Formula  Symmetry  Method  Result
HfTa3Si8  Amm2, orthorhombic  PET-OMAD-S (machine-learned potential)  G_VRH 71.96 GPa; Hill Young's modulus EH 187.3 GPa; Poisson's ratio from the Hill-averaged bulk and shear moduli 0.301; vL (polycrystal) 5.366 km s⁻¹; transverse acoustic velocity vT in polycrystalline form 2.862 km s⁻¹; Debye temperature (elastic) 386.8 K
In4GaAl2P7  R3m, rhombohedral  MACE-MPA-0+D3(BJ) (machine-learned potential)  G_VRH 34.94 GPa; Hill Young's modulus EH 91.74 GPa; stiffness matrix element C11 136.0 GPa; stiffness matrix element C12 58.11 GPa; stiffness matrix element C13 49.22 GPa; stiffness matrix element C33 149.6 GPa
YScN2  P4/mmm, tetragonal  optB86b-vdW  G_VRH 139.3 GPa; Hill Young's modulus EH 333.2 GPa; stiffness matrix element C11 366.8 GPa; stiffness matrix element C12 91.45 GPa; stiffness matrix element C13 88.25 GPa; stiffness matrix element C33 372.9 GPa
CoZnSiO4  Imma, orthorhombic  PET-OMat-S (machine-learned potential)  G_VRH 69.44 GPa; Hill Young's modulus EH 182.9 GPa